{"formula": "Ru (ruthenium)", "sg": "P6_3/mmc, hexagonal", "case": "Nb solute atom at an Ru lattice site near the I1 SF on (0001)", "xc": "r2SCAN meta-GGA", "remark": "not checked against measurements", "ΔE_seg (site adjacent to the fault plane, nearest position, negative = segregation favored) [eV]": -0.179}
{"formula": "V_O near the interfaces of SiO2 on the two polar faces of 4H-SiC", "case": "0.9 Å into the amorphous SiO2 from interface 1, the Si face (0001) of 4H-SiC against SiO2, site bonded to 2 Si", "xc": "HSE06 hybrid DFT", "remark": "one site in one model; shallow levels aren't counted", "stable charge state q at EF = EV (4H-SiC) [e]": 2, "most stable charge state when EF lies at the CBM of 4H-SiC [e]": 0.00}
{"formula": "the reaction CH3CHCH2* → CH3CHCH* + H* on Ni(111)", "xc": "rev-vdW-DF2", "remark": "not checked against measurements", "ΔEr (each adsorbed species calculated separately) [eV]": -0.04}
{"formula": "beta′-CuZn", "xc": "r2SCAN meta-GGA", "a-axis length [Å]": 2.9185, "expt.": "a = 2.94 Å (β', B2, phase below 450 °C)"}
{"formula": "amorphous WO3 with 4.1 OH per nm² (a model of tungsten's native oxide), carrying the product of O-H* + MoO2Cl2 → O-MoO2Cl* + HCl", "case": "reaction MoO2Cl* + H2 → MoHOCl(OH)*, in-plane cell area 1.46 nm², pressure of the gas 10 Pa", "xc": "transition-state theory on optB88-vdW//r2SCAN+rVV10", "remark": "not checked against measurements; one patch of a glass that a learned potential made; the precursor's own reaction is doubtful; the product can fall back, so it assumes a further step that takes 1 s; with estimated vibrations", "log10 of the net turnover frequency in s⁻¹ at 150 °C, neglecting competing reactions": -20.1, "log10 of the net turnover frequency in s⁻¹ at 250 °C, neglecting competing reactions": -18.4, "log10 of the net turnover frequency in s⁻¹ at 350 °C, neglecting competing reactions": -17.3, "log10 of the net turnover frequency in s⁻¹ at 450 °C, neglecting competing reactions": -16.5}
{"formula": "a-In–Ga–Zn–O with cation ratio In:Ga:Zn = 2:1:1", "case": "H atom (neighbours In at 1.83 Å (which has 4 O), In at 2.09 Å (5 O); nearest O at 2.90 and 2.97 Å) at an O vacancy holding one H (charge +1; as H on metal; the missing O was bonded to 2 In and 1 Ga; nearest metals In at 2.1 Å, In at 2.1 Å, Ga at 2.8 Å, Zn at 3.7 Å and Ga at 3.9 Å)", "xc": "HSE06 on r2SCAN geometries", "remark": "such values missed their lab check, which had only other elements; a learned potential made the glass; includes a lasting rearrangement of the glass", "²H C_Q [MHz]": 0.055, "EFG asymmetry parameter η": 0.21}
{"formula": "isolated neutral I–Re diatomic system", "case": "lowest-energy electronic state found", "xc": "scalar-relativistic r2SCAN", "energy of the HOMO with the atoms 0.9 Å apart [eV]": -4.59, "energy of the HOMO with the atoms 1 Å apart [eV]": -4.79, "energy of the HOMO with the atoms 1.1 Å apart [eV]": -4.68, "energy of the HOMO with the atoms 1.2 Å apart [eV]": -4.58, "energy of the HOMO with the atoms 1.3 Å apart [eV]": -4.15, "energy of the HOMO with the atoms 1.4 Å apart [eV]": -4.58}
{"formula": "wurtzite AlN", "sg": "P63mc", "case": "C on N's site next to a vacancy of Al, charge -1, spin 1/2, about Cs symmetry, nucleus: Al with 4 N at 1.80 to 1.91 Å, 3.79 Å from the atom with the most spin, mean of 2 alike", "xc": "PBEsol on HSE06 geometries", "remark": "this charge is never the stable one; the isotropic part lacks core polarization", "isotropic component of the aluminum-27 hyperfine interaction [MHz]": -3.93, "²⁷Al anisotropic hyperfine constant b (A∥ = a + 2b) [MHz]": 0.24}
{"formula": "the aqueous cleavage of the Si-N bond of Si(OSiH3)3-NHSiH3 (a cluster model of silicon oxynitride) by HF with H3O⁺", "case": "3 further explicit waters, etchant at 1 mol/L, its parts already together, associative path", "xc": "ωB97M-V/C-PCM//B3LYP-D4", "remark": "this method missed its lab check; ωB97M-V's Si-N barriers are far below those from measured etch rates", "Gibbs energy of activation at 25 °C taken as the largest increase from the reactants or any preceding minimum [kJ/mol]": 32.3, "log10 of the per-bond transition state theory rate in s⁻¹ at 25 °C with 1 M preformed etchant complex": 7.1}
{"formula": "reaction Ta(N(CH3)2)5* → Ta(CH3NCH2)(N(CH3)2)4* + H* on Al-terminated Al3Ta(110)", "xc": "rev-vdW-DF2", "remark": "the barrier may be too low, as DFT didn't follow the whole path", "C-H bond length in the transition state (breaking bond) [Å]": 2.42, "magnitude of the TS imaginary frequency with the slab atoms held fixed [cm^-1]": 44, "q_ads(TS), net Bader charge [e]": -0.21, "ZPE difference between transition state and initial state [eV]": -0.12}
{"formula": "ZrO2", "sg": "P42/nmc", "case": "Gd on Zr's site", "xc": "DD-RSH-CAM", "remark": "this charge state isn't settled", "dNN(Gd–O) at q = +1 [Å]": 2.20, "magnitude of the Gd displacement from its lattice site for defect charge +1 [Å]": 0.06, "dNN(Gd–O) at q = -1 [Å]": 2.26, "magnitude of the Gd displacement from its lattice site for defect charge -1 [Å]": 0.00}
{"formula": "gas-phase dissociative ionization e⁻ + GaHMeCl → GaMeCl⁺ + H + 2 e⁻", "xc": "CCSD(T)//ωB97X-D3(BJ)", "remark": "not checked against measurements", "thermochemical reaction threshold ΔE(0 K) [eV]": 10.35}
{"formula": "amorphous InGaZnO4", "case": "O atom (bonded to 2 Ga and 1 Zn; to 1 In and 2 Ga without the defect; 2.56 Å from the defect) at an O vacancy holding two H (charge 0; as two H on metals; the missing O was bonded to 2 In and 1 Ga; nearest metals In at 2.0 Å, Ga at 2.0 Å, In at 2.9 Å, Ga at 3.6 Å and Ga at 3.9 Å)", "xc": "r2SCAN meta-GGA", "remark": "not checked against measurements; a learned potential made the glass; includes a lasting rearrangement of the glass; with the core hole its sign may differ", "O 1s binding energy shift in the initial-state approximation, relative to the O mean in the pristine film [eV]": -0.08, "ΔEB(O 1s, initial state) with respect to the same site in the defect-free cell [eV]": 0.17}
{"formula": "alpha-beryllium oxide", "case": "Cl on the O site, direction-averaged, q = +1, n_def = 1e20 cm⁻³, carrier-phonon scattering not included", "xc": "PBEsol (partly with r2SCAN force constants) + T-matrix and Boltzmann transport", "remark": "the same calculation in r2SCAN missed its lab check on dopants that give free carriers; the defect's scattering is probably a little low", "phononic thermal conductivity kph at 200 K [W/(m K)]": 320, "phononic thermal conductivity kph at 400 K [W/(m K)]": 156, "phononic thermal conductivity kph at 600 K [W/(m K)]": 107}
{"formula": "the gas-phase dissociative electron attachment e⁻ + Mo(CO)3(CNMe) → Mo(CO)3 + CNMe⁻ (as loosely held pieces)", "case": "CNMe: methyl isocyanide", "xc": "B2GP-PLYP-D3(BJ)//ωB97X-D3(BJ)", "remark": "not checked against measurements", "thermochemical reaction threshold ΔE(0 K) [eV]": 2.06}
{"formula": "amorphous GaZnO_x (Ga/Zn = 1/2)", "case": "Zn atom (bonded to 4 O; 3.68 Å from the defect) at an O vacancy holding two H (charge 0; as two H on metals; the missing O was bonded to 1 Ga and 3 Zn; nearest metals Zn at 1.6 Å, Ga at 1.9 Å, Zn at 1.9 Å, Zn at 3.0 Å and Zn at 3.2 Å)", "xc": "r2SCAN meta-GGA", "remark": "not checked against measurements; a learned potential made the glass; with the core hole its sign may differ", "Zn 1s binding energy shift in the initial-state approximation, relative to the Zn mean in the pristine film [eV]": -0.01, "ΔEB(Zn 1s, initial state) with respect to the same site in the defect-free cell [eV]": -0.13}
{"formula": "diamond cubic silicon", "case": "S substitutional neighboring Cl in an interstitial position, charge 0, spin 1/2, about Cs symmetry, nucleus: Cl with 1 Si at 2.09 Å, part of the defect, 2.76 Å from the atom with the most spin", "xc": "r2SCAN on HSE06 geometries", "³⁵Cl NQCC [MHz]": -36.7, "Voronoi spin population of the atom [electrons]": 0.026}
{"formula": "N on O's site in amorphous In-Ga-Zn oxide (In:Ga:Zn = 3:1:1)", "case": "at an O site originally bonded to Zn at 2.07 Å, In at 2.12 Å, In at 2.16 Å, In at 2.22 Å", "xc": "r2SCAN meta-GGA", "remark": "a learned potential made the glass; not checked against measurements, and a related check on crystals missed; a single hole may be bound too weakly; one site in one model", "donor ionization energy (+/0) [eV]": 0.52, "transition level ε(0/-) measured down from the CBM [eV]": 0.77, "transition level ε(+/0) measured from the VBM [eV]": 0.72, "acceptor ionization energy (0/-) [eV]": 0.48}
{"formula": "CuAu-I Ga0.5Al0.5As", "case": "Sb on the Al site, chemically ordered alloy", "xc": "r2SCAN with HSE06 band edges", "most positive thermodynamically stable charge state [e]": 2, "lowest stable charge state q [e]": 0.00}
{"formula": "a-In–Ga–Zn–O with cation ratio In:Ga:Zn = 1:3:2", "case": "O atom (bonded to 1 In and 2 Ga; 2.64 Å from the defect) at an O vacancy holding one H (charge +1; as H on metal; the missing O was bonded to 1 In, 1 Ga and 2 Zn; nearest metals Ga at 1.8 Å, Zn at 1.9 Å, In at 2.4 Å, Zn at 2.6 Å and Ga at 3.6 Å)", "xc": "LAK on r2SCAN geometries", "remark": "such values missed their lab check; a learned potential made the glass", "¹⁷O C_Q [MHz]": 5.30}
{"formula": "gaseous Ru(CO)(PF3)", "case": "name: carbonyl(trifluorophosphine)ruthenium", "xc": "binary-encounter-Bethe (BEB) theory on Hartree-Fock orbitals with an ωB97M-V threshold", "remark": "not checked against measurements; Hartree-Fock's electronic state may differ from DFT's; a ground state's spin is unsure", "maximum total electron ionization cross section σ_max [Å²]": 13.8, "incident electron energy at maximum ionization cross section [eV]": 94}
{"formula": "one He atom on free-standing pristine monolayer 1T-PtSe2", "xc": "HSE06-D3(BJ) on r2SCAN+rVV10 geometries", "remark": "r2SCAN+rVV10 missed its lab check on the few such cases measured; bonds of the sheet break open; partly strain, at r2SCAN+rVV10's lattice constant", "relative energy of the membrane-crossing TS (free gas + sheet = 0) [eV]": 4.37, "activation energy for permeation from the physisorbed state [eV]": 4.39}
{"formula": "Y3Pt2Ga9", "sg": "Immm", "case": "r2SCAN structure, axes a < b < c", "xc": "LAK", "areal ballistic conductance for transport normal to the (111) plane [×10¹⁵ S/m²]": 0.411}
{"formula": "PtSi", "sg": "Pnma", "case": "(011) surface, outer planes as cut: Pt2/Si2/Si2/Pt2 at depths of 0.0/0.9/1.9/2.7 Å, axes: 5.7 × 3.6 × 6.0 Å", "xc": "optB88-vdW//rev-vdW-DF2", "remark": "not checked against measurements", "work function [eV]": 5.22, "expt.": "PtSi (Pnma): work function = 5.4 eV (300 K)"}